Calculated properties

r²SCAN+rVV10 gives SiPh(OMe)3 adsorbed on dried amorphous SiO2, with strained, exposed Si and 1.4 free OH per nm² (non-dissociative adsorption, θ = 0.69 nm⁻²) (remark: one small patch, and a learned potential made the glass; the surface is metastable, as it has a lower form; at best metastable, as a reacted form is lower in r2SCAN+rVV10) a deformation energy of the surface of 1.00 eV, a deformation energy of the adsorbate of 0.33 eV, an interaction energy of the deformed adsorbate and surface of -3.11 eV and a nonlocal dispersion term of the adsorption energy of -0.59 eV.